First-principles data

Task: estimate the r²SCAN result for hcp Zn.
Answer: formation energy 0.00 eV/atom

Task: estimate the r²SCAN result for GeNbSb in P4/nmm.
Answer: formation energy -0.37 eV/atom

Task: estimate the r²SCAN result for hexagonal BCdLiO<sub>3</sub>.
Answer: formation energy -2.15 eV/atom

Q: What does HSE give for ScZrN2 in R-3m?
A: The formation energy is -1.99 eV/atom.

Q: What does r²SCAN give for spodiosite-type Ca<sub>2</sub>ClO<sub>4</sub>P?
A: The formation energy is -3.12 eV/atom.

Q: What does r²SCAN give for zircon-type O<sub>4</sub>ScV?
A: The formation energy is -3.14 eV/atom.

Q: What does r²SCAN give for Al<sub>2</sub>AuRh in Fm-3m?
A: The formation energy is -0.64 eV/atom.

Task: estimate the r²SCAN result for ScGeSbO6 in P42nm.
Answer: formation energy -2.27 eV/atom

Task: estimate the r²SCAN result for Cu<sub>2</sub>Te<sub>4</sub>W in I-42m.
Answer: formation energy -0.09 eV/atom

Q: What does r²SCAN give for Ca2GdNbO6 in P21?
A: The formation energy is -3.36 eV/atom.

Task: estimate the r²SCAN result for SrPt3P in P4/nmm.
Answer: formation energy -0.94 eV/atom

Task: estimate the optB86b-vdW result for BiCl<sub>2</sub>O<sub>2</sub>Tl in Pmma (treated as non-magnetic).
Answer: formation energy -1.05 eV/atom

Q: What does r²SCAN give for Au<sub>2</sub>Li<sub>2</sub>Na in P4/mbm?
A: The formation energy is -0.45 eV/atom.

Task: estimate the r²SCAN result for Ta8Nb2Hg4C5 in P-3m1.
Answer: formation energy -0.51 eV/atom

Task: estimate the r²SCAN result for Ba<sub>2</sub>Cd<sub>2</sub>Pd<sub>11</sub>Ra<sub>2</sub> in R-3m.
Answer: formation energy -0.46 eV/atom

Q: What does r²SCAN give for CsLaRh4Ge4 in P4/nmm?
A: The formation energy is -0.72 eV/atom.

Q: What does r²SCAN+rVV10 give for CTiV<sub>2</sub> in I4/mmm?
A: The formation energy is -0.50 eV/atom.

Q: What does r²SCAN give for BHHf in Cmcm?
A: The formation energy is -0.79 eV/atom.

Q: What does r²SCAN+rVV10 give for Br<sub>6</sub>Ga<sub>3</sub>Y in R3?
A: The formation energy is -1.12 eV/atom.

Task: estimate the GGA-PBE result for CaH<sub>5</sub>Li<sub>3</sub> in Cmcm.
Answer: formation energy -0.42 eV/atom

Q: What does r²SCAN give for GePt<sub>3</sub>U in P4mm?
A: The formation energy is -0.81 eV/atom.

Q: What does r²SCAN give for MgO<sub>9</sub>Sr<sub>3</sub>V<sub>2</sub> in P-3m1?
A: The formation energy is -3.01 eV/atom.

Task: estimate the r²SCAN result for B20 FeGe in P213.
Answer: formation energy 0.11 eV/atom

Task: estimate the r²SCAN result for AlMo<sub>2</sub>NaO<sub>8</sub> in C2/c.
Answer: formation energy -2.40 eV/atom

Experimentally, CLi2O3 (C2/c) has a formation enthalpy of -1215.9 kJ/mol, or -2.1003 eV/atom (298 K).
Q: What does rev-vdW-DF2 give for zabuyelite (CLi<sub>2</sub>O<sub>3</sub>)?
A: The formation energy is -2.01 eV/atom.

Task: estimate the r²SCAN+rVV10 result for Ba<sub>2</sub>Bi<sub>2</sub>Mg in Ibam.
Answer: formation energy -1.02 eV/atom

Q: What does r²SCAN give for B<sub>2</sub>H<sub>12</sub>Sr<sub>3</sub> in C2/c?
A: The formation energy is -0.51 eV/atom.

Q: What does optB86b-vdW give for GaKS<sub>2</sub> in C2/c (treated as non-magnetic)?
A: The formation energy is -1.07 eV/atom.

Q: What does r²SCAN+D4 give for NOV in P4/nmm?
A: The formation energy is -1.56 eV/atom.

Task: estimate the r²SCAN result for C<sub>4</sub>Ga<sub>2</sub>Ta<sub>2</sub>Ti<sub>3</sub> in R-3m.
Answer: formation energy -0.78 eV/atom

Task: estimate the r²SCAN result for BaCsGe<sub>2</sub>O<sub>7</sub>Sc in P2<sub>1</sub>/m.
Answer: formation energy -2.56 eV/atom

In experiments on Al2O3 (R-3c), the formation enthalpy is -1675.7 kJ/mol, or -3.4735 eV/atom (rhombohedral, 298 K).
Q: What does r²SCAN+rVV10 give for sapphire (Al<sub>2</sub>O<sub>3</sub>)?
A: The formation energy is -3.37 eV/atom.